Calculated properties

gaseous SO(OH), name: hydroxooxosulfur; B2GP-PLYP-D3(BJ)//ωB97X-D3(BJ) (remark: not checked against measurements); vertical ionization energy 9.09 eV; ionization energy (adiabatic) 8.78 eV; vertical EA 0.49 eV; electron affinity (adiabatic) 0.98 eV; anion vertical detachment energy 1.26 eV
amorphous multicomponent oxide with In, Ga and Zn cations in a mole ratio of 2:1:1, 11 O atoms (those within 4 Å of the defect) at an O vacancy holding one H (charge -1; as H on metal; the missing O was bonded to 4 In; nearest metals In at 1.9 Å, In at 2.4 Å, In at 2.7 Å, In at 2.9 Å and In at 3.5 Å); DFT (r2SCAN) (remark: not checked against measurements; a learned potential made the glass; it may ionize in a larger cell; metals trap two of the electrons, and in HSE06 such forms are almost never as stable as charge +1; without the cell's charged background, about 0.2 eV higher per unit of positive charge); average initial-state O 1s core-level binding energy shift relative to the same atoms in the defect-free structure 0.05 eV
wurtzite GaN with Sb on 33.3% of the cation sites, stress-free, one quasi-random Ga32Sb16N48 cell; DFT (r2SCAN) (remark: not checked against measurements); cell parameter a 3.286 Å; unit-cell edge c 5.760 Å
amorphous multicomponent oxide with In, Ga and Zn cations in a mole ratio of 1:1:4, O atom (bonded to 1 Ga and 3 Zn at 1.85 to 2.02 Å), pristine structure from quench run 1; DFT (r2SCAN) (remark: such values missed their lab check; a learned potential made the glass); ¹⁷O C_Q 2.90 MHz; EFG asymmetry parameter η 0.33